First-principles data

## β-tin Si(110) surface, thickness t = 11.9 Å
SCC-DFTB (tight binding) results
surface energy: 1.05 J/m²
experiment: Si (Fd-3m): surface energy = 1.81 J/m² (single crystal, (110) face, double cantilever beam)

## RuIrO₄(010) surface (Cmmm), thickness t = 9.5 Å
DFT-LDA results
remark: doubtful: it includes the strain energy of another functional's geometry
surface energy: 1.89 J/m²

## BeZnO2 (P3m1), (11-20) surface, 7.4 Å film
DFT-LDA results
remark: doubtful: it includes the strain energy of another functional's geometry
surface energy: 0.96 J/m²

## alpha-Bi2Pd (C2/m), (010) surface, 6.4 Å film
GGA-PBEsol results
surface energy: 0.70 J/m²

## ordered In₀.₈Al₀.₂P₀.₆Sb₀.₄(112̄0) surface (R3m), thickness t = 8.6 Å
GGA-PBEsol results
surface energy: 0.54 J/m²

## IrPtSi₂(001) surface (P2₁/m), thickness t = 6.0 Å
r2SCAN+SOC results
remark: doubtful: it includes the strain energy of another functional's geometry
surface energy: 1.98 J/m²

## theta-Al2Cu (I4/mcm), (101) surface, 9.5 Å film
EAM (force field) results
surface energy: 1.22 J/m²

## WRh₃(0001) surface (P6₃/mmc), thickness t = 10.8 Å
GGA-PBEsol results
surface energy: 2.75 J/m²

## anduoite (RuAs₂), (100) facet, thickness t = 13.7 Å
GGA-PBE results
surface energy: 1.96 J/m²

## TiNbRu₂(110) surface (Fm3̄m), thickness t = 8.7 Å
r2SCAN meta-GGA results
surface energy: 2.25 J/m²

## InTe (P63/mmc), (10-10) surface, 15.0 Å film
DFT-LDA results
remark: doubtful: it includes the strain energy of another functional's geometry
surface energy: 0.43 J/m²

## ordered ZnS₀.₅Se₀.₅(010) surface (Pmc2₁), thickness t = 13.7 Å
PET-MAD-S 1.6 (machine-learned potential) results
surface energy: 0.42 J/m²

## zinc-blende CdTe (F-43m), (110) surface, 6.8 Å film
DFT-LDA results
surface energy: 0.37 J/m²

## FeRu(110) surface (P4/mmm), thickness t = 5.4 Å
GGA-PBEsol results
remark: doubtful
surface energy: 3.53 J/m²

## PdZn(112̄0) surface (R3̄m), thickness t = 8.5 Å
GGA-PBE results
remark: doubtful: it includes the strain energy of another functional's geometry
surface energy: 1.14 J/m²

## Rb₂SiBrI₅(100) surface (I4mm), thickness t = 3.9 Å
GGA-PBEsol results
surface energy: 0.10 J/m²

## rock salt HfC(001) surface (Fm3̄m), thickness t = 7.0 Å
WC results
remark: doubtful: it includes the strain energy of another functional's geometry
surface energy: 1.98 J/m²
experiment: HfC (phase not stated): mean surface energy = 2.13 J/m² (1723 K, multiphase equilibrium)

## RbSbF₆(112̄0) surface (R3̄), thickness t = 7.7 Å
r2SCAN meta-GGA results
surface energy: 0.13 J/m²

## β-Sn(110) surface, thickness t = 8.2 Å
DFT-LDA results
remark: doubtful: it includes the strain energy of another functional's geometry
surface energy: 0.74 J/m²
experiment: Sn (I41/amd): mean surface energy = 0.68 J/m² (at the melting point)

## alpha-ZnCl₂(110) surface, thickness t = 10.3 Å
GGA-PBE results
surface energy: 0.21 J/m²

## WTiO₄(100) surface (I4̄m2), thickness t = 7.8 Å
GGA-PBEsol results
surface energy: 1.03 J/m²

## BeZn3S3Se (R3m), (11-20) surface, 7.5 Å film
PET-MAD-S 1.6 (machine-learned potential) results
surface energy: 0.42 J/m²

## ordered Ga₀.₆In₀.₄Sb(112̄0) surface (R3m), thickness t = 4.4 Å
SevenNet-0 (machine-learned potential) results
surface energy: 0.27 J/m²

## PtAu₃(010) surface (C2/m), thickness t = 4.3 Å
GGA-PBEsol results
surface energy: 1.57 J/m²